{"formula": "(100) surface of HfF4", "case": "reaction Hf* + 4 F* + 4 Zn(C2H5)2(g) → Hf vacancy + Hf(C2H5)4(g) + 4 ZnF(C2H5)(g) at a top Hf atom (originally bonded to 6 F), simulation cell with a 1.52 nm² cross-section parallel to the surface", "xc": "RPBE//r2SCAN+rVV10", "remark": "r2SCAN+rVV10 missed its lab check on which materials etch", "net reaction energy per atom removed [eV]": 5.82}
{"formula": "Ga2O3 (bulk)", "sg": "C2/m", "case": "etch reaction 1/2 Ga2O3(s) + 3 CH3COOH(g) → Ga(CH3COO)3(g) + 1.5 H2O(g)", "xc": "RPBE//r2SCAN+rVV10", "remark": "only r2SCAN+rVV10 has a lab check's verdict", "net reaction energy per atom removed [eV]": -0.16}
{"formula": "fivefold-coordinated site on ScF3(100)", "case": "reaction Sc* + 3 F* + Sn(acac)2(g) → Sc vacancy + ScF2(acac)(g) + SnF(acac)(g) at a top Sc atom (originally bonded to 5 F), simulation cell with a 1.62 nm² cross-section parallel to the surface", "xc": "rev-vdW-DF2//r2SCAN+rVV10", "remark": "r2SCAN+rVV10 missed its lab check on which materials etch; the vacancy's form may be peculiar to r2SCAN+rVV10", "net reaction energy per atom removed [eV]": 3.97}
{"formula": "α-AlF3(11-20)", "case": "reaction Al* + 3 F* + 2 SiH4(g) → Al vacancy + AlH2F(g) + 2 SiH3F(g) at a top Al atom (originally bonded to 5 F), 1.39 nm² cell", "xc": "RPBE//r2SCAN+rVV10", "remark": "r2SCAN+rVV10 missed its lab check on which materials etch", "net reaction energy per atom removed [eV]": 3.38}